Calculated properties

[r2SCAN+rVV10] amorphous HfO2 with 6.7 OH per nm², reaction [C6H4FN]H* + Hf(NMe2)4 → [C6H4FN]Hf(NMe2)3* + HNMe2 (Hf(NMe2)4 = tetrakis(dimethylamido)hafnium) at a full inhibitor layer of FC6H4NH2 (bound by FC6H4NH2 + OH* → C6H5NF* + H2O; 3.3 per nm²), 1.19 nm² cell (remark: not checked against measurements; an unconfirmed saddle; one patch of a glass that a learned potential made; other bonds change too): transition-state level, with the zero of energy at the separated reactants = 0.23 eV, activation energy E_a referenced to the adsorbed state = 1.09 eV